Computed values

r2SCAN gives a ScVAu4(101) slab (P4/mmm) (12.8 Å slab) a surface energy of 1.64 J/m2.